Simulation summary

orthorhombic Cu2SbTe in Amm2 was studied in HSE06, where its computed E_gap equals 0.00 eV.
Within PBEsol, double perovskite Ba2MgTeO6 is found to have an isotropic aggregate VP of 5.962 km/s, a polycrystalline transverse sound velocity of 3.502 km/s and a Debye temperature from elastic constants of 487.7 K.
Within LAK, rhombohedral YGaH6 in R-3m ((0001) biaxial strain, ε = +2%) is found to have a density of states N(E) averaged over approximately EF ± 0.2 eV of 0.049 states/eV per atom.
Within PBEsol, trigonal Ga4N2AsSb in P3m1 is found to have a density of states N(E) averaged over approximately EF ± 0.2 eV of 0.229 states/eV per atom.